{"formula": "gaseous Ni(SiClF2)Cl", "xc": "ωB97M-V//ωB97X-D3(BJ)", "relative energy of the triplet state (singlet taken as zero) [kJ/mol]": 15.3}
{"formula": "gaseous CrO(NH2)(OH)Cl2", "xc": "PBE0-D3(BJ)//ωB97X-D3(BJ)", "remark": "spin-contaminated; hybrids probably favor this open-shell state too much", "relative energy of the triplet state (singlet taken as zero) [kJ/mol]": -1.2}
{"formula": "gaseous Mo(cyclo[NSiH2NHSiH2])(N(CH3)2)3", "xc": "r2SCAN-D4//ωB97X-D3(BJ)", "relative energy of the triplet state (singlet taken as zero) [kJ/mol]": 23.5}
{"formula": "gaseous RuOCl2(CO)2", "xc": "ωB97M-V//ωB97X-D3(BJ)", "remark": "spin-contaminated; a ground state's spin is unsure", "relative energy of the triplet state (singlet taken as zero) [kJ/mol]": 1.1}